First-principles data

crystal  symmetry  method  result
Ti4Cr2Ge5  Ibam  r2SCAN meta-GGA  n(Ge 4p) per atom summed over filled states 3.0; germanium 4p band centre (filled states only, Fermi level at zero) -3.55 eV
BaMg4Sn8  #139  r2SCAN meta-GGA  volume-normalised absorption cross-section of a small spherical particle in water over 400–700 nm 9.6 μm²/μm³; volume-normalised absorption cross-section of a small spherical particle in water over 700–1350 nm 2.5 μm²/μm³
CeFeSb2  #12  r2SCAN meta-GGA  heat of formation -0.64 eV/atom
ordered Zr0.75Ti0.25  #44  r2SCAN meta-GGA  n(Zr 4d) per atom summed over filled states 3.1; zirconium 4d band centre (filled states only, Fermi level at zero) -1.59 eV; n(Ti 3d) per atom summed over filled states 2.8; titanium 3d band centre (filled states only, Fermi level at zero) -1.23 eV
V5As3  I4/mcm  r2SCAN meta-GGA  ħω_p 1.76 eV; rms Fermi velocity ⟨v_F²⟩^(1/2) 1.59 ×10⁵ m/s; figure of merit ρ0λ 27.5 ×10⁻¹⁶ Ω m²; minimum plasma energy ħω_p 1.49 eV; max. plasma freq. 2.20 eV; ρ × λ (best axis) 18.3 ×10⁻¹⁶ Ω m²
Ag2SnTe3  #9  r²SCAN+rVV10  band center ε_5s − E_VBM of occupied Te states -11.50 eV; n(Te 5p) per atom summed over filled states 4.5; band center ε_5p − E_VBM of occupied Te states -2.89 eV
La3PdGe3  #12  r2SCAN meta-GGA  electric field gradient (EFG) Vzz at palladium nuclei 16.6 ×10²¹ V/m²; asymmetry parameter η of the Pd EFG tensor 0.10; magnitude of CQ(Pd) 265 MHz; highest-frequency Pd NQR line 79.3 MHz
olivine Fe2SiS4  -  r2SCAN meta-GGA  single-crystal elastic constant C11 112 GPa; single-crystal elastic constant C12 44.2 GPa; single-crystal elastic constant C13 42.3 GPa; single-crystal elastic constant C22 115 GPa; single-crystal elastic constant C23 38.4 GPa; single-crystal elastic constant C33 160 GPa
BaAgB9O15  #161  r2SCAN meta-GGA  electric field gradient (EFG) Vzz at silver nuclei 7.05 ×10²¹ V/m²; asymmetry parameter η of the Ag EFG tensor 0.00; electric field gradient (EFG) Vzz at barium nuclei 14.1 ×10²¹ V/m²; asymmetry parameter η of the Ba EFG tensor 0.00; magnitude of CQ(Ba) 80.2 MHz; highest-frequency Ba NQR line 40.1 MHz
La4Cu3Bi8  P-4m2  r²SCAN+rVV10  heat of formation -0.70 eV/atom
RbInBr6  P1  r²SCAN+rVV10  avg. Bader vol. (Rb) 30.1 Å3; avg. Bader vol. (In) 18.7 Å3; avg. Bader vol. (Br) 38.5 Å3
Nb2Co12P7  #174  r2SCAN meta-GGA  volume dependence of the magnetic moment, ∂ln m/∂ln V 1.28; hydrostatic bulk modulus 241 GPa